Simulation summary

HfNi9Si2 (P4/mmm, #123), neutral Hf vacancy defect (Vac_Hf), 48-atom cell by optB88-vdW -> near-Fermi-level density of states (DOS, window half-width ≈ 0.4 eV) 0.790 states/eV per atom
Ca5Ir3O12 (P-62m, #189), Cd-on-Ca substitution (Cd_Ca) (6-fold site), 1 in 10 by DFT-r2SCAN -> near-Fermi-level density of states (DOS, window half-width ≈ 0.4 eV) 0.552 states/eV per atom
Ba2AuSb (P4/mmm, #123), La-on-Ba substitution (La_Ba), 1 in 16 by DFT-r2SCAN -> near-Fermi-level density of states (DOS, window half-width ≈ 0.4 eV) 0.323 states/eV per atom
TiReMoS3Se3 (Cm) by r²SCAN+rVV10 -> near-Fermi-level density of states (DOS, window half-width ≈ 0.4 eV) 0.168 states/eV per atom
LiZrMn2Se6 (P-3m1, #164) by DFT-PBEsol -> near-Fermi-level density of states (DOS, window half-width ≈ 0.4 eV) 0.392 states/eV per atom, spin polarization near the Fermi level 49.76 %, maximum local spin moment 3.803 Bohr magnetons
V5Cr (Cmmm), neutral V-on-Cr antisite, 24-atom cell by DFT-HSE06 -> near-Fermi-level density of states (DOS, window half-width ≈ 0.4 eV) 1.036 states/eV per atom
CaAu2 (Imma), neutral Au vacancy, 24-atom cell by DFT-HSE06 -> near-Fermi-level density of states (DOS, window half-width ≈ 0.4 eV) 0.289 states/eV per atom
eta-Ti3N2 (R-3m) by DFT-PBEsol -> near-Fermi-level density of states (DOS, window half-width ≈ 0.4 eV) 0.540 states/eV per atom